compound, space group, case, functional, remark, result, observed
AuCd5, P21/m, -, PET-OMAD-S (machine-learned potential), doubtful: it relaxed to a cell whose proportions differ from the given one's by over 8%, lowest optical phonon at the zone centre (negative if imaginary) 28.16 cm⁻¹, -
Cd₆BeTe₇, "R3m, No. 160", -, MACE-MPA-0 (machine-learned potential), -, volume 34.7 Å³ per atom, -
L21 MnPd₂In, -, "biaxial ε_∥ = +3%, (001) plane", hybrid DFT (HSE06), -, density of states within about 0.2 eV of the Fermi level 0.322 states/eV per atom; spin polarisation near the Fermi level -11.14 %; largest spin moment on one atom 4.478 μB, "unstrained MnPd2In (cubic, Fm-3m): ordered moment 4.3 μB (for Mn, 4.2 K)"
Mn₃CoNi₄, "P4/mmm, No. 123", "biaxial ε_∥ = +1.5%, (001) plane", DFT-PBEsol, -, net magnetic moment 1.07 μB per atom, -
PdS₂O₅, "C2/c, No. 15", "biaxial ε_∥ = +1.2%, (010) plane", GW (G0W0@PBEsol), -, calculated smallest direct gap 2.523 eV, -
InTlF₆, "R-3, No. 148", at the lattice parameters of InRhF₆, hybrid DFT (HSE06), -, calculated smallest direct gap 4.904 eV, -
Sc2Rh4GaAl, P4/mmm, -, hybrid DFT (HSE06), -, density of states within about 0.2 eV of the Fermi level 0.087 states/eV per atom, -
Ir2Rh4Al3Ga3, Pmmm, "+2.4% uniaxial strain along [100], other dimensions held", DFT-PBEsol, -, calculated band gap 0.00 eV, -